Simulation summary

Task: estimate the r²SCAN+rVV10 result for a metal–ferroelectric–metal stack (P4mm KNbO$_{3}$ (001) film, TiN (001) electrodes, short-circuited) (17 cation planes thick, ending in KO, rock-salt TiN strained to fit the film, started as one domain, polarity named as it started, planes counted from the interface that the polarization points away from) (remark: not checked against measurements; the electrode is strained by up to 6.0%; the film split into two opposed domains, so its polarization and field are only means).
Answer: cation–anion polar displacement along the film normal in cation plane 1 0.38 angstrom, cation–anion polar displacement along the film normal in cation plane 2 0.19 angstrom, cation–anion polar displacement along the film normal in cation plane 3 0.13 angstrom, cation–anion polar displacement along the film normal in cation plane 4 0.17 angstrom, cation–anion polar displacement along the film normal in cation plane 5 0.10 angstrom and cation–anion polar displacement along the film normal in cation plane 6 0.14 angstrom